Calculated properties

tetragonal strontium hafnium zirconium oxide (Sr2HfZrO6) (I4/m), on the lattice of Sr2HfTiO6 / GGA-PBEsol / average nearest-neighbor distance: 2.118 Å / mean bond length between the Zr site and its 6 nearest neighbours: 2.040 Å
IrNiGeSi (Pmn21), +3% shear strain between [010] and [001] / GGA-PBEsol / average nearest-neighbor distance: 2.382 Å / d_min(Ge–first shell): 2.381 Å / maximum first-shell bond length around germanium: 2.825 Å
rhombohedral barium calcium fluoride (BaCaF4) (R-3m), +2% biaxial strain in the (0001) plane, other dimensions held / GGA-PBE / average nearest-neighbor distance: 2.471 Å / d_min(F–first shell): 2.279 Å / maximum first-shell bond length around fluorine: 3.200 Å
hexagonal tantalum vanadium carbide (TaVC2) (P-6m2), +2% uniaxial strain along [0001], other dimensions held / GGA-PBE / average nearest-neighbor distance: 2.153 Å / d_min(Ta–first shell): 2.232 Å / maximum first-shell bond length around tantalum: 2.232 Å